CaGaSn (P63/mmc), holes; HSE06 + spin-orbit coupling; thermopower at 600 K for a doping level of 1e+18 cm⁻³ -24 μV/K; thermopower at 600 K for a doping level of 1e+19 cm⁻³ -23 μV/K; thermopower at 600 K for a doping level of 1e+20 cm⁻³ -20 μV/K; thermopower at 600 K for a doping level of 1e+21 cm⁻³ 16 μV/K